CaMgBiCl in R-3m
functional: PET-MAD-S 1.6+D3(BJ) (machine-learned potential)
lowest zone-centre optic mode frequency (negative when imaginary): 50.45 cm⁻¹

Sn$_{2}$Si$_{3}$Ge$_{3}$ in Pm, +2% strain along the [001] axis, no transverse cell relaxation
functional: SevenNet-0 (machine-learned potential)
lowest zone-centre optic mode frequency (negative when imaginary): 50.08 cm⁻¹

NiBaAs$_{2}$ in Cmcm
functional: SevenNet-l3i5 (machine-learned potential)
lowest zone-centre optic mode frequency (negative when imaginary): 43.50 cm⁻¹

Au$_{8}$CrZr in P4/m, same cell size and shape as ZrTiAu$_{8}$
functional: PBEsol
lowest zone-centre optic mode frequency (negative when imaginary): 58.99 cm⁻¹

Na$_{2}$RbSbO$_{4}$ in I$\bar{4}$2m, +2% (001) biaxial strain
functional: r²SCAN+D3(BJ)
lowest zone-centre optic mode frequency (negative when imaginary): 104.2 cm⁻¹
average high-frequency dielectric constant: 2.720
orientationally averaged refractive index in the long-wavelength limit: 1.649
extraordinary minus ordinary refractive index: 0.016

NbVAu2 in P4/mmm, +0.75% biaxial strain in the (110) plane
functional: HSE06
lowest zone-centre optic mode frequency (negative when imaginary): 69.71 cm⁻¹

Pb$_{4}$Si$_{3}$C in P3m1
functional: r²SCAN
lowest zone-centre optic mode frequency (negative when imaginary): 28.98 cm⁻¹

Pt$_{3}$Nb in Pm$\bar{3}$m, +1% (001) biaxial strain
functional: BEEF-vdW
lowest zone-centre optic mode frequency (negative when imaginary): 91.44 cm⁻¹

Cr$_{4}$N in Cmmm, under 2.5 GPa pressure
functional: PBEsol
lowest zone-centre optic mode frequency (negative when imaginary): 62.45 cm⁻¹

CdSiBi$_{2}$ in I$\bar{4}$2d
functional: PBEsol
lowest zone-centre optic mode frequency (negative when imaginary): 11.70 cm⁻¹

NbScO$_{4}$ in C2/m
functional: r²SCAN
lowest zone-centre optic mode frequency (negative when imaginary): 83.50 cm⁻¹

Ag$_{3}$SO$_{4}$F in P$\bar{4}$3m
functional: PBEsol+D3(BJ)
lowest zone-centre optic mode frequency (negative when imaginary): 16.35 cm⁻¹